[vdW-DF-cx] Mo3NbS7Se (space group Pm), Cr dopant on a Mo site (next to 6 S), 1 in 6 (remark: doubtful: it includes the strain energy of another functional's geometry): substitution energy = 0.85 eV
[PET-OMat-S (machine-learned potential)] Cs2GeF2Cl4 (space group I4/mmm), Ga dopant on a Ge site, 1 in 4: substitution energy = 0.43 eV
[r2SCAN+rVV10] Ru3Sn7 (space group Im-3m), Os substituting for Ru, 1 in 12: substitution energy = 0.76 eV
[DFT (r2SCAN)] Ga2In3Sb5 (space group F222), Sn dopant on a Sb site (site 3 of 3), 1 in 15: substitution energy = 0.92 eV
[DFT-PBEsol] HfAsO4F (space group C2/m), N dopant on an O site (site 1 of 3), 1 in 16: substitution energy = 4.82 eV
[DFT-PBEsol] Cu3PSe4 (space group I-42m), Sn dopant on a P site, 1 in 5: substitution energy = -0.90 eV
[rMS-RPBEl] monoclinic TaLaO4 (space group P2_1/c), Nb dopant on a Ta site, 1 in 4 (remark: doubtful: it includes the strain energy of another functional's geometry): substitution energy = 0.48 eV
[r2SCAN+SOC] Mg4LaY (space group F-43m), Li substituting for Mg, 1 in 32 (remark: doubtful: it includes the strain energy of another functional's geometry): substitution energy = 0.28 eV
[r2SCAN+D3(BJ)] Cu2TiSb (space group P4/mmm), As dopant on a Sb site, 1 in 8: substitution energy = -0.43 eV
[BEEF-vdW] CrV2S4Se2 (space group P3m1), Br dopant on a Se site (site 2 of 2), 1 in 8 (remark: doubtful): substitution energy = 0.54 eV
[MS-PBEl] Zn5CdS2Se4 (space group P1), Ag dopant on a Zn site (site 5 of 5), 1 in 10 (remark: doubtful: it includes the strain energy of another functional's geometry): substitution energy = 1.94 eV
[DFT (LDA)] Ga2SiS (space group I-42d), In substituting for Ga, 1 in 20 (remark: doubtful: it includes the strain energy of another functional's geometry): substitution energy = 0.30 eV
[hybrid DFT (HSE06)] Ta4AuSiC2 (space group P-6m2), Cd substituting for Au, 1 in 4: substitution energy = 0.47 eV
[r2SCAN+rVV10] BaRbBr3 (space group Pmmn), Ca dopant on a Rb site, 1 in 6 (remark: doubtful: it includes the strain energy of another functional's geometry): substitution energy = 0.96 eV
[DFT (r2SCAN)] LiNbO3-type ZnGeO3 (space group R3c), Cd dopant on a Zn site, 1 in 8: substitution energy = 1.13 eV
[LAK] HfTiO4 (space group Pnc2), Pd substituting for Ti, 1 in 4 (remark: doubtful: it includes the strain energy of another functional's geometry): substitution energy = 8.98 eV
[hybrid DFT (HSE06)] C14 Laves phase Ag2K, Hf dopant on a K site, 1 in 12 (remark: doubtful): substitution energy = 2.16 eV
[DFT-PBEsol] HfCoFeSi2 (space group I-4m2), Ga dopant on a Co site, 1 in 5: substitution energy = 2.01 eV
[BEEF-vdW] InRuZrSc (space group P4mm), Hf dopant on a Sc site, 1 in 8 (remark: doubtful: it includes the strain energy of another functional's geometry): substitution energy = 0.49 eV
[PET-OMat-S (machine-learned potential)] FePt2Ni (space group P4/mmm), In substituting for Ni, 1 in 8: substitution energy = 0.02 eV
[rVV10] MoMgF6 (space group C2/m), O dopant on a F site (site 1 of 2), 1 in 24: substitution energy = 0.21 eV
[DFT (r2SCAN)] MoAl5 (space group P6322), Ir substituting for Al (site 2 of 3), 1 in 40: substitution energy = -0.11 eV
[WC] Sc7P3 (space group P63mc), Nb substituting for Sc (site 1 of 3), 1 in 28 (remark: doubtful: it includes the strain energy of another functional's geometry): substitution energy = 0.19 eV
[PET-OMat-S+D3(BJ) (machine-learned potential)] β-TiAl2O5 (space group Cmcm), Sb dopant on a Ti site, 1 in 6: substitution energy = 5.96 eV